With LAK ΔSCF on r2SCAN geometries, we obtain for an O atom (of a hydroxyl; neighbours In at 2.10 Å (which has 5 O), In at 2.23 Å (6 O); H at 0.969 Å; 0.97 Å from the defect) at interstitial H (charge -1; as a hydroxyl; nearest metals In at 2.5 Å, In at 2.6 Å, In at 2.6 Å, Ga at 2.7 Å and Zn at 3.0 Å) in non-crystalline In–Ga–Zn oxide with [In]:[Ga]:[Zn] = 5:1:3 (remark: a learned potential made the glass; it may ionize in a larger cell; metals trap two of the electrons, and in HSE06 such forms are almost never as stable as charge +1; without the cell's charged background, about 0.2 eV higher per unit of positive charge) an O 1s BE shift vs. mean O BE of the defect-free film of 1.84 eV.

With LAK on r2SCAN geometries, we obtain for an O atom (bonded to 3 In and 1 Zn; 3.31 Å from the defect) at interstitial H (charge -1; as a hydroxyl; nearest metals Zn at 2.4 Å, In at 2.6 Å, In at 2.6 Å, In at 2.7 Å and In at 2.9 Å) in amorphous In-Zn oxide (In:Zn = 5:1) (remark: such values missed their lab check; a learned potential made the glass; metals trap two of the electrons, and in HSE06 such forms are almost never as stable as charge +1; includes a lasting rearrangement of the glass) a ¹⁷O NMR quadrupolar coupling parameter C_Q of 3.08 MHz.

With optB88-vdW on rev-vdW-DF2 geometries, we obtain for an ordered monolayer of the sulfonic acid C6H6O3S (R-SO3H → RSO3* + ½ H2, R = phenyl) on bare Ir(111) (5.24 molecules per nm², 2 per cell) (remark: not checked against measurements; a thicker slab probably binds a little more strongly) a grafting energy per molecule from the vapour onto the ungrafted surface (favourable when negative) of -1.41 eV.

With RPBE on r2SCAN geometries, we obtain for a cadmium-on-nickel substitution (Cd$_\text{Ni}$) in NiSi$_{2}$ (No. 225) (remark: not checked against measurements) a heat of solution of cadmium (references: bulk Cd and bulk Ni) of 4.62 eV.

Calculations on a Ga atom (bonded to 5 O; 2.96 Å from the defect) at interstitial H (charge -1; as a hydroxyl; nearest metals Ga at 2.4 Å, Ga at 2.6 Å, In at 2.7 Å, Ga at 2.9 Å and In at 2.9 Å) in a-InGaO (In:Ga = 1:2) with LAK on r2SCAN geometries (remark: such values missed their lab check; a learned potential made the glass; metals trap two of the electrons, and in HSE06 such forms are almost never as stable as charge +1; includes a lasting rearrangement of the glass) yield a nuclear quadrupole coupling constant C_Q of ⁷¹Ga of 15.2 MHz.

Calculations on SiBr$_{3}$N(CH$_{3}$)$_{2}$(ads) → SiBr$_{2}$N(CH$_{3}$)$_{2}$(ads) + Br(ads) on clean Si-terminated ZrSi$_{2}$(021), axes c < a < b with rev-vdW-DF2 (remark: this method missed its lab check) yield a transition-state energy relative to the adsorbed reactant of 0.20 eV and an E$_{TS}$ relative to the gas-phase reactant of -0.57 eV.

With optB86b-vdW on r2SCAN geometries, we obtain for antimony interstitial migration in AlV$_{2}$C (No. 194) (remark: not checked against measurements) a migration barrier within the (001) plane of 1.52 eV, an upper limit on the migration energy for diffusion in all three dimensions of 7.43 eV, a solution energy at the highest saddle point, relative to bulk Sb of 5.62 eV, an energy of the true interstitial relative to the lowest-energy configuration, in which it occupies a host site of 1.49 eV and an interstitial migration energy E$_{m}$ along a path that never takes a substitutional site of 5.36 eV.

With rev-vdW-DF2, we obtain for Pt substituting for one Si atom in the outermost layer of the Mo/Si-terminated tetragonal MoSi$_{2}$(110) surface a height h of Pt above the top atoms of the bare surface of 0.33 Å, a Pt off-centering distance of 0.34 Å, a d$_{min}$(Pt–Mo) of 2.63 Å, a d$_{min}$(Pt–Si) of 2.63 Å, a Pt Bader charge of -0.78 e and a largest atomic displacement in the host lattice of 0.04 Å.

With RPBE//r2SCAN+rVV10, we obtain for the etch reaction PdCl2(s) + H2(g) → PdHCl(g) + HCl(g) of PdCl$_{2}$ bulk (Pnnm) (remark: only r2SCAN+rVV10 has a lab check's verdict) an energy of the overall reaction per atom removed of 1.49 eV.

Calculations on Si3H8 adsorbed on Co/Si-terminated CoSi(100) precovered with 3.2 Me-amd per nm² (1.56 nm² cell, Me-amd: N,N'-dimethylacetamidinate) with RPBE//rev-vdW-DF2 (remark: the same calculation in rev-vdW-DF2 missed its lab check on clean surfaces; it may split as it lands; an adsorbate has partly split; an adsorbed state may be short-lived; the layer has a lower arrangement that the search missed; the clean surface's cell may differ in width) yield an adsorption energy difference from the bare surface (positive if weaker) of 3.08 eV.

Calculations on a Zn atom (bonded to 5 O at 1.90 to 2.23 Å) in non-crystalline In–Ga–Zn oxide with [In]:[Ga]:[Zn] = 10:1:1 (quenched, defect-free, sample ID 5) with r2SCAN (remark: such values missed their lab check; a learned potential made the glass) yield an electric quadrupole interaction constant C_Q(⁶⁷Zn) of -18.7 MHz and a quadrupole asymmetry parameter η of 0.85.

With r2SCAN, we obtain for a strontium–hydrogen defect pair (Sr$_\text{La}$–H$_\text{i}$) in rhombohedral perovskite AlLaO$_{3}$ (charge 0, atom: O with 1 H at 0.99 Å, 2 Al at 1.96 to 2.06 Å, 3 La at 2.56 to 2.96 Å and 1 Sr at 2.87 Å, 1.0 Å from the defect) a ground-state Bader charge of O of -1.49 e and a Bader charge difference Δq of O (defective minus pristine crystal) of 0.06 e.

Calculations on F-43m 3C-SiC with 1.56% Zn occupancy of the Si site (7.6×10²⁰ cm⁻³) (neutral dopants in a periodic supercell, undoped r2SCAN lattice parameters, without SOC) with TASK on r2SCAN geometries (remark: not checked against measurements; the valence band edge is ill-defined) yield a calculated ⟨E$_{IB}$⟩ − E$_{V}$ of the lowest minority-spin gap impurity band of 0.13 eV, a calculated low-energy edge of the first minority-channel impurity band in the forbidden gap, referenced to the valence band edge of -0.07 eV, a calculated upper edge of the lowest minority-spin in-gap impurity band above the VBM of 0.59 eV, a degree of occupation of the lowest minority-spin impurity band in the forbidden gap of 92 %, a fraction on Zn of the lowest minority-spin impurity band in the gap of 17 % and a contribution from atoms neighbouring the Zn impurity to the lowest-lying minority-spin defect band in the gap of 40 %.

With TASK on r2SCAN geometries, we obtain for boron-doped diamond (Fd-3m, 3.12% of C sites substituted, 5.5×10²¹ cm⁻³) (neutral dopants in a periodic supercell, undoped r2SCAN lattice parameters, without SOC) (remark: the same calculation in HSE06 missed its lab check) a hole optical mass of 0.512 m_e and an ω$_{p}$ (unscreened) of 3.86 eV.

With r2SCAN+rVV10 on rev-vdW-DF2 geometries, we obtain for an ordered monolayer of the sulfonic acid C18H38O3S (R-SO3H → RSO3* + ½ H2, R = octadecyl) on Ag(111) (clean surface) (remark: not checked against measurements; a small difference, which magnifies errors) a ΔE per added molecule (3.47 → 3.97 molecules/nm², ΔE < 0 favorable) of -2.8 eV and a ΔE per added molecule (3.97 → 4.63 molecules/nm², ΔE < 0 favorable) of -3.1 eV.

With r2SCAN, we obtain for interstitial H near the interface of HfO2 on GaAs(110) (0.0 Å into the GaAs from interface 2, the lower (110) face of GaAs against HfO2, bonded to 1 H at charge +1, bonded to 1 Hf at charge -1) (remark: one site in one model; one charge is only metastable; the defect moves or rebonds away from this site; the same calculation in HSE06 missed its lab check) a (+1/0) charge transition level above the VBM of GaAs of 0.97 eV.

Calculations on Cd on Ga's site in β-Ga2O3 (C2/m) (on the Ga site with 6 O neighbours at a mean 2.00 Å, net spin 2 μB at charge +1 and 1 μB at charge 0) with HSE06 (remark: such values missed their lab check) yield a PL band width W(0 K) for electron capture by the +1 state of 0.45 eV.

With LAK on r2SCAN geometries, we obtain for an O atom (bonded to 2 Ga and 1 Zn; 3.90 Å from the defect) at an O vacancy holding two H (charge +2; as one H on metal and a hydroxyl; the missing O was bonded to 2 Ga and 1 Zn; nearest metals Ga at 1.8 Å, Ga at 2.1 Å, Zn at 2.5 Å, Ga at 2.9 Å and Ga at 3.1 Å) in a-GaZnO (Ga:Zn = 5:1) (remark: such values missed their lab check; a learned potential made the glass) a ¹⁷O NMR quadrupolar coupling parameter C_Q of 5.11 MHz.

With r2SCAN-D4//ωB97X-D3(BJ), we obtain for the gas-phase insertion MoHCp(CO)3 + SiF2 → Mo(SiHF2)Cp(CO)3 (remark: the same calculation in ωB97M-V missed its lab check on transition metals' reaction enthalpies) a ΔH$_{rxn}$ at 298 K of -203.0 kJ mol⁻¹.

Calculations on an O atom (bonded to 2 Ga and 1 Zn; 3.87 Å from the defect) at interstitial H (charge +1; as a hydroxyl; nearest metals Zn at 2.4 Å, Ga at 2.4 Å, Ga at 2.5 Å, Zn at 2.6 Å and Ga at 2.7 Å) in a-GaZnO (Ga:Zn = 2:1) with HSE06 on r2SCAN geometries (remark: such values missed their lab check; a learned potential made the glass) yield a ¹⁷O NMR quadrupolar coupling parameter C_Q of 4.82 MHz.

Calculations on a niobium–hydrogen defect pair (Nb$_\text{Zr}$–H$_\text{i}$) in monoclinic ZrO$_{2}$ (No. 14) (charge -1, spin 1/2, about C1 symmetry, nucleus: O with 3 Zr at 2.09 to 2.25 Å, 1 H at 2.16 Å and 1 Nb at 2.18 Å, 2.18 Å from the atom with the most spin) with r2SCAN on HSE06 geometries yield a nuclear quadrupole coupling constant of ¹⁷O of -1.38 MHz and a net unpaired spin inside the atomic Voronoi polyhedron of 0.025 electrons.

With r2SCAN+rVV10//rev-vdW-DF2, we obtain for an adlayer of cod on Al/Cu-terminated η2-CuAl(001) (axes b < c < a) (1.48 nm² cell, cod: 1,5-cyclooctadiene) (remark: not checked against measurements; at best metastable in rev-vdW-DF2; a forced packing, past saturation) an average binding energy per adsorbate at 4.7 per nm², with negative meaning bound of 1.05 eV.

With HSE06, we obtain for Fe on Hf's site in HfSiO4 (I41/amd) (net spin 7 μB at charge +1 and 6 μB at charge 0, in a metastable form at charge +1) (remark: the spin is unsure; from an extrapolated curve; such values missed their lab check) a lattice relaxation energy in charge state +1, starting from the relaxed structure of charge state 0 of 0.93 eV and a Huang–Rhys factor for lattice relaxation after the charge-state change 0 → +1, evaluated in charge state +1 of 26.

With RPBE//r2SCAN+rVV10, we obtain for the ligand transfer F* + SiCl3(CH3) → Cl* + SiFCl2(CH3), which hands Cl to a top Si atom (originally bonded to 3 N and 1 F) on Si$_{3}$N$_{4}$(0001) (beta phase) with surface concentrations of 6.0 × 10¹⁴ F/cm² and 6.0 × 10¹⁴ NH/cm² (lateral cell area of 1.50 nm²) (remark: r2SCAN+rVV10 missed its lab check on barriers) an activation energy E$_{a}$, referenced to the adsorbed state of 2.92 eV, an E$_{TS}$ − E$_{separated}$ reactants of 3.14 eV, an activation energy of the reverse reaction, measured from the adsorbed products of 2.56 eV and an overall activation energy with desorption included, taken as the largest climb from any state to a later one of 3.14 eV.

Calculations on a tantalum–hydrogen defect pair (Ta$_\text{Hf}$–H$_\text{i}$) in monoclinic HfO$_{2}$ (No. 14) (spin magnetic moments of 0 and 1 μB in charge states +2 and +1, respectively, metastable in charge state +1) with HISS (remark: one charge is never the lowest (negative U); the pair isn't bound at some charges; such values missed their lab check) yield a PL band width W(0 K) for electron capture by the +2 state of 0.58 eV.

With r2SCAN, we obtain for an In atom (bonded to 6 O; 3.34 Å from the defect) at interstitial H (charge -1; as H on metal; nearest metals In at 1.8 Å, In at 1.8 Å, Ga at 3.0 Å, Ga at 3.1 Å and In at 3.3 Å) in amorphous In-Ga oxide (In:Ga = 2:1) (remark: not checked against measurements; a learned potential made the glass; usually not the lowest form at this charge; without the cell's charged background, about 0.2 eV higher per unit of positive charge; with the core hole its sign may differ) a ΔE$_{B}$(In 1s, initial state) with respect to the pristine-film In average of -0.25 eV and a defect-induced initial-state shift in the In 1s binding energy of the same atom of -0.01 eV.

With r2SCAN on r2SCAN+rVV10 geometries, we obtain for a surface Ti atom (bonded to 5 N, and to Cl of the adsorbate; level with the adsorbate-free surface's top heavy atom; one of 4 alike) beside intact adsorbed GeCl4 on bare TiN(100) (coverage 0.86 per nm²) (remark: partly dissociated, with a bond stretched by over 18%) a ground-state Bader charge of Ti of 1.89 e and a Bader charge on Ti in the core-hole state, including the charge of the hole of 1.51 e.

With r2SCAN+rVV10, we obtain for a surface Ta atom (bonded to 5 N, and to O of the adsorbate; level with the adsorbate-free surface's top heavy atom) beside intact adsorbed NO on clean, distorted cubic TaN(100) surface (0.65 nm⁻² coverage) (remark: the thin slab distorts; the surface is metastable, as it has a lower form; a bond of the surface opens) a min. Ta-N bond distance of 1.98 Å, a distance from Ta to its farthest bonded N neighbor of 2.59 Å and a Ta–O(ads) bond length of 1.99 Å.

Calculations on Sb on Ti's site in amorphous Ti42Si8N50 (mean over sites) with r2SCAN (remark: a learned potential made the glass) yield a Bader charge on the Sb atom of 0.73 e, a Bader atomic volume of Sb of 20.4 Å^3, a magnetic moment of the antimony atom, m(Sb) of 0 Bohr magnetons and a minimum interatomic distance to Sb of 2.13 Å.

With r2SCAN ΔSCF on HSE06 geometries, we obtain for an added Cl atom (bonded to 1 Ga at 2.26 Å; 0.5 Å into the amorphous Al2O3 from the interface) at a Ga dangling bond (backed by two As and one O) with added Cl (charge 0; 0.1 Å into the In0.5Ga0.5As from the interface) in a stack of Al$_{2}$O$_{3}$ on In$_{0.5}$Ga$_{0.5}$As(001) with cation termination (remark: atoms' shifts narrowly missed their lab check; one small model of the interface; the alloy is an ordered stand-in) a Cl 2p3/2 line position on the binding-energy scale (In$_{0.5}$Ga$_{0.5}$As VBM at zero, calibrated to one measured line) of 198.12 eV.

With r2SCAN on HSE06 geometries, we obtain for a substitutional silver impurity (Ag$_\text{Ge}$) in Ge (at the measured lattice, charge -2, spin 1/2, about Cs symmetry, nucleus: Ge with 4 Ge at 2.45 to 2.46 Å, 6.09 Å from the atom with the most spin, mean of 2 alike) (remark: probably depends on the cell's size; sensitive to the k-mesh; the isotropic part lacks core polarization) an isotropic ⁷³Ge hyperfine constant of -13.6 MHz and an anisotropic ⁷³Ge hyperfine coupling constant b (A∥ = a + 2b) of -1.87 MHz.

With r2SCAN, we obtain for interstitial sodium at an a-type threading edge dislocation (TED) in SiC (No. 186) (4H, Burgers vector b = 1/3⟨11-20⟩, dislocation line ∥ [0001], (1$\bar{1}$00) glide plane, most stable core found, one defect every 10.1 Å along the dislocation) (remark: this method missed its lab check in Si; the clean core has a lower form, which was corrected for; may not be converged with the cell's size; a better reconstructed core would probably bind less) an E$_{b}$ to the dislocation (E$_{b}$ > 0 attractive), E$_{F}$ at midgap, q$_{core}$ = -1, q$_{bulk}$ = +1 of 6.05 eV and a defect–dislocation interaction energy at defect charge q = +1, with attraction counted as positive of 5.35 eV.